formula	symmetry	system	functional	remark	result
hydroxylated monoclinic ZrO2(001), with 7.5 bridging OH per nm²	-	surface O atom (bonded to H and 2 Zr; donating an H bond to O; 0.2 Å below the adsorbate-free surface's top heavy atom) beside the adsorbed product of the step O-HfCl3* + H2O → O-HfCl2(OH)* + HCl (earlier: HfCl4 binds at O-H and loses Cl as HCl), coverage 0.93 per nm²	r2SCAN+rVV10	the product may have lower forms	d(O–H) 0.99 Å; O-Zr bond length (min) 2.13 Å; longest O-Zr bond distance 2.19 Å; H-to-acceptor separation in the H bond donated to oxygen 1.78 Å
bare Pd(111)	-	O atom (bonded to H and C; donating an H bond to O) of intact adsorbed hexafluoroacetylacetone (enol), coverage 0.95 per nm²	r2SCAN+rVV10	-	d(O–H) 1.00 Å; d(O–C) 1.35 Å; H-to-acceptor separation in the H bond donated to oxygen 1.68 Å; height along the surface normal, measured from the adsorbate-free slab's topmost heavy atom 2.5 Å
amorphous InGaZnO4 surface with OH at an areal density of 6.9 nm⁻²	-	O atom (in C4H13N2OSn; bonded to H and Sn; donating an H bond to O) of the adsorbed product of the step O-Sn(NMe2)3* + H2O → O-Sn(NMe2)2(OH)* + HNMe2 (earlier: Sn(NMe2)4 binds at O-H and loses NMe2 as HNMe2), adsorbate coverage of 0.86 per nm²	r2SCAN+rVV10	one small patch, and a learned potential made the glass; the surface is metastable, as it has a lower form; the product may have lower forms	d(O–H) 0.96 Å; d(O–Sn) 2.01 Å; H-to-acceptor separation in the H bond donated to oxygen 2.29 Å; height along the surface normal, measured from the adsorbate-free slab's topmost heavy atom 0.7 Å
Ge(100)-(2×1), with one OH and one H on each dimer, and every OH on the same side of the row	-	surface O atom (bonded to H and Ge, and to Al of the adsorbate; level with the adsorbate-free surface's top heavy atom) beside the adsorbed product of the step O-H* + AlCl3 → O-AlCl2* + HCl, coverage 0.78 per nm²	r2SCAN+rVV10	the product may have lower forms	d(O–H) 0.97 Å; d(O–Ge) 1.92 Å; surface–adsorbate O–Al bond length 1.87 Å
hydroxylated monoclinic HfO2(-111), with 2.3 terminal OH, 2.3 bridging OH and 2.3 H2O per nm²	-	surface O atom (bonded to H and 3 Hf; 1.6 Å below the adsorbate-free surface's top heavy atom) beside reacted NF3 (split into FNO (with O from the slab, with no bond to the surface) and 2 × F (on Hf)), coverage 0.76 per nm²	r2SCAN+rVV10	other products may be lower	d(O–H) 0.97 Å; O-Hf bond length (min) 2.22 Å; longest O-Hf bond distance 2.36 Å
α-cristobalite SiO2(101) with 4.9 single silanols per nm²	-	surface O atom (bonded to H and Si, and to In of the adsorbate; 0.1 Å above the adsorbate-free surface's top heavy atom) beside intact adsorbed InMe2(OiPr), coverage 0.61 per nm²	r2SCAN+rVV10	at best metastable, as a reacted form is lower	d(O–H) 0.97 Å; d(O–Si) 1.66 Å; surface–adsorbate O–In bond length 2.37 Å
hydroxylated (0001) surface of wurtzite ZnO with 5.6 bridging OH groups per nm²	-	surface O atom (bonded to H and Zn, and to B of the adsorbate; donating an H bond to O; 0.6 Å above the adsorbate-free surface's top heavy atom) beside reacted B2H6 (rearranged), adsorbate coverage of 0.92 per nm²	r2SCAN+rVV10	the slab has an unscreened polarization field; other products may be lower	d(O–H) 1.07 Å; d(O–Zn) 2.00 Å; surface–adsorbate O–B bond length 1.42 Å; H-to-acceptor separation in the H bond donated to oxygen 1.42 Å
zinc-blende AlAs	F-43m	O_As–H_i, defect charge +2, Cs point symmetry	HSE06 at r2SCAN's lattice	-	O–H bond length at the defect (64-site supercell, single k-point) 0.974 Å
hydroxylated bixbyite In2O3(111) substrate with 3.4 × 10¹⁴ bridging OH groups/cm²	-	O atom (in CH4GaO; bonded to H and Ga; accepting an H bond from O) of the adsorbed product of the step O-GaMe2* + H2O → O-GaMe(OH)* + CH4 (earlier: GaMe3 binds at O-H and loses Me as CH4), adsorbate coverage of 0.56 per nm²	r2SCAN+rVV10	the product may have lower forms	d(O–H) 0.96 Å; d(O–Ga) 1.86 Å; H···acceptor distance of the hydrogen bond accepted from O 1.78 Å; height along the surface normal, measured from the adsorbate-free slab's topmost heavy atom 1.8 Å
hydroxyl-covered (0001) face of alpha-Al2O3 bearing 15.3 bridged OH groups per square nanometre	-	surface O atom (bonded to H and 2 Al, and to Mg of the adsorbate; level with the adsorbate-free surface's top heavy atom; one of 3 alike) beside intact adsorbed Mg(EtCp)2, adsorbate coverage of 0.73 per nm²	r2SCAN+rVV10	partly dissociated, with a bond stretched by over 18%	d(O–H) 0.97 Å; O-Al bond length (min) 1.86 Å; longest O-Al bond distance 1.99 Å; surface–adsorbate O–Mg bond length 2.10 Å